Simulation summary

isolated neutral Mo–Xe diatomic system, lowest electronic state found, spin-unrestricted by scalar-relativistic r²SCAN → excess of α over β electrons at an interatomic distance of 0.35 Å 0.00, excess of α over β electrons at an interatomic distance of 0.4 Å 2, excess of α over β electrons at an interatomic distance of 0.45 Å 4, excess of α over β electrons at an interatomic distance of 0.5 Å 4, excess of α over β electrons at an interatomic distance of 0.6 Å 2, excess of α over β electrons at an interatomic distance of 0.7 Å 2
isolated neutral Na–Kr diatomic system, lowest electronic state found, spin-unrestricted by scalar-relativistic MP2 (remark: unlike r2SCAN's) → excess of α over β electrons at an interatomic distance of 0.3 Å 1
isolated neutral Ar–Bi diatomic system, lowest electronic state found, spin-unrestricted by scalar-relativistic r²SCAN → excess of α over β electrons at an interatomic distance of 3.5 Å 3, excess of α over β electrons at an interatomic distance of 3.75 Å 3
isolated neutral As–Sb diatomic system, lowest electronic state found, spin-unrestricted by scalar-relativistic Hartree-Fock (remark: unlike r2SCAN's) → excess of α over β electrons at an interatomic distance of 0.3 Å 2
isolated neutral Mg–I diatomic system, lowest electronic state found, spin-unrestricted by scalar-relativistic r²SCAN → excess of α over β electrons at an interatomic distance of 1.1 Å 1, excess of α over β electrons at an interatomic distance of 1.2 Å 1, excess of α over β electrons at an interatomic distance of 1.3 Å 1, excess of α over β electrons at an interatomic distance of 1.4 Å 1, excess of α over β electrons at an interatomic distance of 1.5 Å 1, excess of α over β electrons at an interatomic distance of 1.6 Å 1
isolated neutral C–Hf diatomic system, lowest electronic state found, spin-unrestricted by scalar-relativistic r²SCAN → excess of α over β electrons at an interatomic distance of 0.9 Å 2, excess of α over β electrons at an interatomic distance of 1 Å 2, excess of α over β electrons at an interatomic distance of 1.1 Å 2, excess of α over β electrons at an interatomic distance of 1.3 Å 2, excess of α over β electrons at an interatomic distance of 1.4 Å 2, excess of α over β electrons at an interatomic distance of 1.5 Å 2
isolated neutral Be–Re diatomic system, lowest electronic state found, spin-unrestricted by scalar-relativistic r²SCAN → excess of α over β electrons at an interatomic distance of 0.15 Å 1, excess of α over β electrons at an interatomic distance of 0.2 Å 1, excess of α over β electrons at an interatomic distance of 0.25 Å 1, excess of α over β electrons at an interatomic distance of 0.3 Å 1, excess of α over β electrons at an interatomic distance of 0.35 Å 1, excess of α over β electrons at an interatomic distance of 0.4 Å 1
isolated neutral Li–S diatomic system, lowest electronic state found, spin-unrestricted by scalar-relativistic r²SCAN → excess of α over β electrons at an interatomic distance of 0.6 Å 1, excess of α over β electrons at an interatomic distance of 0.7 Å 1, excess of α over β electrons at an interatomic distance of 0.8 Å 1, excess of α over β electrons at an interatomic distance of 0.9 Å 1, excess of α over β electrons at an interatomic distance of 1 Å 1, excess of α over β electrons at an interatomic distance of 1.1 Å 1
isolated neutral Li–Co diatomic system, lowest electronic state found, spin-unrestricted by scalar-relativistic CCSD(T) (remark: unlike r2SCAN's) → excess of α over β electrons at an interatomic distance of 1 Å 0.00
isolated neutral Ge–Cs diatomic system, lowest electronic state found, spin-unrestricted by scalar-relativistic r²SCAN (remark: spin-contaminated, so the true ground state's may differ) → excess of α over β electrons at an interatomic distance of 0.5 Å 1
isolated neutral H–Ta diatomic system, lowest electronic state found, spin-unrestricted by scalar-relativistic MP2 (remark: unlike r2SCAN's) → excess of α over β electrons at an interatomic distance of 0.35 Å 4, excess of α over β electrons at an interatomic distance of 0.4 Å 4, excess of α over β electrons at an interatomic distance of 0.9 Å 2, excess of α over β electrons at an interatomic distance of 1 Å 2, excess of α over β electrons at an interatomic distance of 1.1 Å 2, excess of α over β electrons at an interatomic distance of 1.2 Å 2
isolated neutral Rb–Mo diatomic system, lowest electronic state found, spin-unrestricted by scalar-relativistic r²SCAN → excess of α over β electrons at an interatomic distance of 1.4 Å 3, excess of α over β electrons at an interatomic distance of 1.5 Å 3, excess of α over β electrons at an interatomic distance of 1.6 Å 3, excess of α over β electrons at an interatomic distance of 1.8 Å 3, excess of α over β electrons at an interatomic distance of 2 Å 5, excess of α over β electrons at an interatomic distance of 2.2 Å 5
an isolated pair of neutral B and Fe atoms, lowest electronic state found, spin-unrestricted by scalar-relativistic r²SCAN → excess of α over β electrons at an interatomic distance of 1.4 Å 3
isolated neutral Co–Cd diatomic system, lowest electronic state found, spin-unrestricted by scalar-relativistic r²SCAN → excess of α over β electrons at an interatomic distance of 2 Å 3, excess of α over β electrons at an interatomic distance of 2.2 Å 3, excess of α over β electrons at an interatomic distance of 2.4 Å 3
an isolated pair of neutral Cr and Br atoms, lowest electronic state found, spin-unrestricted by scalar-relativistic LDA (remark: unlike r2SCAN's) → excess of α over β electrons at an interatomic distance of 1 Å 1, excess of α over β electrons at an interatomic distance of 1.2 Å 3, excess of α over β electrons at an interatomic distance of 1.3 Å 3, excess of α over β electrons at an interatomic distance of 1.4 Å 3
isolated neutral P–Ti diatomic system, lowest electronic state found, spin-unrestricted by scalar-relativistic r²SCAN → excess of α over β electrons at an interatomic distance of 0.45 Å 1, excess of α over β electrons at an interatomic distance of 0.5 Å 1, excess of α over β electrons at an interatomic distance of 0.7 Å 3, excess of α over β electrons at an interatomic distance of 0.9 Å 3, excess of α over β electrons at an interatomic distance of 1 Å 3, excess of α over β electrons at an interatomic distance of 1.1 Å 3